DFT results

crystal & symmetry & measured & functional & cell length a [angstrom] & unit-cell parameter c [angstrom] \\
\hline
ThCr2Si2-type BaPd2As2 & - & a = 4.486, c = 10.315 Å (high-temperature form, ThCr2Si2 type) & PBE0 & 4.495 & 10.343 \\
rhombohedral chromium(III) fluoride & R-3c & a = 4.989, c = 13.219 Å (VF3 type) & RPBE & 5.252 & 13.437 \\